The reaction HfCpCl3 → Hf(C5H5)Cl2* + Cl* (HfCpCl3 = trichloro(cyclopentadienyl)hafnium) on bare molybdenum(110) (lateral cell area 1.12 nm², under 10 Pa of gas) was studied in transition-state theory on optB88-vdW//r²SCAN+rVV10 (remark: r2SCAN+rVV10 missed its lab check on sticking probabilities; an upper limit; no saddle was found), where its log10 of the fraction of impinging molecules that react at 250 °C equals 0.0.
Within rev-vdW-DF2, the decomposition of SiH2F2* into SiHF2* and H* over Ni/Si-terminated NiSi(010) (lattice constants ordered b < a < c) (remark: not checked against measurements) is found to have an energy of reaction with all species adsorbed separately of -0.48 eV.
Within r²SCAN+rVV10, the reaction O-[C3H9Si]* + Mo(NtBu)2(NMe2)2 → O-Mo(NtBu)2(NMe2)* + [C3H9Si]NMe2 (Mo(NtBu)2(NMe2)2 = bis(tert-butylimido)bis(dimethylamido)molybdenum) at a full inhibitor layer of (dimethylamino)trimethylsilane (bound by SiMe3(NMe2) + H* → SiC3H9* + C2H7N; 2.8 per nm²), less one molecule per cell, on amorphous SiO2 with 4.1 OH per nm² (1.45 nm² cell) (remark: an unconfirmed saddle; one patch of a glass that a learned potential made; the slab has a lower form) is found to have a q_Bader of the reacting O atom at the transition state of -1.68 e, a q_Bader of the reacting Si atom at the transition state of 2.97 e, a q_Bader of the reacting Mo atom at the transition state of 2.25 e and a q_Bader of the reacting N atom at the transition state of -1.19 e.
Within harmonic transition-state theory on optB88-vdW//rev-vdW-DF2, CHCHC* → CHC* + CH* on Ru(10-15) (remark: the same calculation in rev-vdW-DF2 missed its lab check on barriers) is found to have a log10 of the rate constant of the forward reaction in s⁻¹ at 200 °C of -0.5, a log10 of the rate constant of the forward reaction in s⁻¹ at 300 °C of 1.9, a log10 of the rate constant of the forward reaction in s⁻¹ at 400 °C of 3.6 and a log10(k_rev/s⁻¹) at 300 °C, per site at unit coverages of -1.6.
Within LAK with a full core hole on r²SCAN geometries, an O atom (neighbours Zn at 2.01 Å (which has 4 O), Zn at 2.05 Å (4 O), In at 2.18 Å (6 O), In at 2.19 Å (6 O)) in non-crystalline In-Zn oxide of metal composition In:Zn = 1:1 (pristine, quenched model 1, 1 eV broadening, energies calibrated against the measured ZnO peak) (remark: such values missed their lab check; a learned potential made the glass) is found to have an O K-edge absorption threshold (taken at a cross-section of 0.25 Mb) of 531.65 eV, a centroid energy of the O K-edge absorption spectrum between 528 and 548 eV of 538.38 eV, a photon energy of the 1st of 2 absorption maxima at the oxygen K edge of 533.1 eV and an E_peak (O K-edge XAS, 2nd of 2 peaks) of 537.1 eV.
A Zn atom (bonded to 5 O; 2.91 Å from the defect) at interstitial H (charge -1; as a hydroxyl; nearest metals Zn at 2.3 Å, In at 2.6 Å, Zn at 2.9 Å, In at 2.9 Å and Ga at 2.9 Å) in underdense amorphous InGaZnO4 of density 5.53 g/cm³ was studied in r2SCAN (remark: such values missed their lab check; a learned potential made the glass; metals trap two of the electrons, and in HSE06 such forms are almost never as stable as charge +1), where its ⁶⁷Zn C_Q equals 8.5 MHz and its electric-field-gradient (EFG) asymmetry η equals 0.54.
The band of the Hf-Cl stretch of Cl bonded to Hf (the lower in wavenumber of 2 such; 2 modes per cell) at the reacting site after the step HfCl4 → HfCl3* + Cl* on bare GaAs(110) (1.4 nm² cell) was studied in PBEsol (remark: the product may have lower forms), where its average length of the stretching bonds equals 2.319 Å.
A Sn atom occupying a Hf lattice site neighboring a missing O atom in monoclinic hafnium(IV) oxide (3-coordinate O site, mean O–Hf bond length 2.08 Å, spin-only moments 0 μB (charge +2) and 1 μB (charge +1), charge +1 in a higher-lying local minimum) was studied in HSE06 (remark: one charge is never the lowest (negative U); such barriers missed their lab check, and real ones can be far lower), where its Eb,n (classical, CC diagram, q = +2 before capture) equals 0.19 eV and its electron capture barrier from Marcus theory (initial charge state +2) equals 0.09 eV.
Within RPBE//rev-vdW-DF2, the reaction Si3H8* → SiH3SiHSiH3* + H* on Si-terminated hexagonal MoSi2(10-11) (remark: the saddle is mainly another motion than the bond's breaking) is found to have an Ea,app (from the gas-phase reactant) of 0.63 eV.
The reaction N-H* + Hf(NMe2)4 → N-Hf(NMe2)3* + HNMe2 (Hf(NMe2)4 = tetrakis(dimethylamido)hafnium) on (3 NH2 + 1 NH3) per 4 top Al atoms on AlN(0001) (lateral cell area 1.00 nm², under 10 Pa of gas) was studied in transition-state theory on ωB97M-V//r²SCAN+rVV10 (remark: r2SCAN+rVV10 missed its lab check on sticking probabilities; crowded by its periodic images; includes a surface proton's move; the polar slab has an unscreened field), where its decadic logarithm of the reverse reaction rate constant, k in s⁻¹, at 250 °C equals 12.7.
The reaction B-O + NH3 → B-NH2 + H-O of one molecule with one B-O bond in amorphous Si30B8O72 (borosilicate glass, 4 B : 15 Si) (at a representative 1.36 Å B–O bond, attacked B coordinated by 3 O, leaving O by 1 B and 1 Si, B–O–Si angle 125°) was studied in rev-vdW-DF2 on r²SCAN+rVV10 geometries (remark: barely checked against measurements; the glass is a bond-switching model; probably about 0.2 eV too low, to judge by coupled cluster on molecules), where its reaction barrier measured from the free molecule and the empty glass equals 0.82 eV and its barrier to reaction from the molecule's energetically most favourable state beside the bond equals 1.66 eV.
One impact of a neutral 15 eV He atom on bare W(100) slab (normal impact, in-plane distance from the aim point 1.63 Å for outermost-layer W and 1.06 Å for W at depth 1.5 Å, sample at 0 K, depths referenced to the topmost host atom, negative outward) was studied in r²SCAN molecular dynamics (remark: one trajectory, not a mean), where its distance of the incident particle from the nearest target atom 0.5 fs into the simulation equals 3.52 Å, its distance of the incident particle from the nearest target atom 2.9 fs into the simulation equals 2.96 Å, its distance of the incident particle from the nearest target atom 5.3 fs into the simulation equals 2.45 Å, its distance of the incident particle from the nearest target atom 7.8 fs into the simulation equals 2.01 Å, its distance of the incident particle from the nearest target atom 10.4 fs into the simulation equals 1.71 Å and its distance of the incident particle from the nearest target atom 13.2 fs into the simulation equals 1.67 Å.
the O-site Cl dopant in amorphous InGaZnO (In/Ga/Zn = 2/1/2) (O site, defect-free cell: d(O–Zn) = 1.88 Å, d(O–Ga) = 2.07 Å, d(O–In) = 2.16, 2.34 Å) was studied in HISS (remark: a learned potential made the glass; not checked against measurements; one site in one model), where its (+1/−1) thermodynamic transition level below the conduction band edge equals -0.25 eV.
Within r²SCAN+rVV10, the etch step (*N)2(*NH)Si(OH) + HF(g) → (*N)(*NH)SiF(OH) + *NH (HF breaking the Si-N back bond (to *N), with a neighbouring group of the surface as the proton's relay) on β-Si3N4(0001) (OH: 6.0 nm⁻², NH: 6.0 nm⁻²) (A_cell = 1.50 nm²) (remark: the surface is metastable, as it has a lower form; charges from the smooth valence density) is found to have a total Bader charge of the gas-derived atoms in the adsorbed product state of -0.20 e.
Al on Si's site next to In on Si's site in diamond cubic Si (Fd-3m) (charge -1, spin 1/2, about C3v symmetry, nucleus: In with 3 Si at 2.52 Å and 1 Al at 2.71 Å, part of the defect, 2.71 Å from the atom with the most spin) was studied in PBEsol on HSE06 geometries (remark: the isotropic part lacks core polarization), where its indium-115 isotropic HFC constant equals 73.7 MHz and its axial hyperfine parameter b for indium-115 (with A∥ = a + 2b) equals 119 MHz.
Sr7Au3 (No. 186) (geometry optimized at the r²SCAN level) was studied in LAK + Boltzmann transport with a constant mean free path (remark: the same calculation in r2SCAN missed its lab check), where its apparent carrier density 1/(e·abs(⟨RH⟩)) at 295 K equals 2.73 ×10²² cm⁻³ and its μH(295 K) per nm of mean free path equals 0.573 cm2/V·s.